DFT results

When trigonal ordered Ge0.625Si0.375 in P3m1, #156 (+0.5% equibiaxial strain in (0001)) is calculated with Tersoff (force field), the softest optical mode frequency at q = 0 (negative if unstable) is 78.66 cm^-1.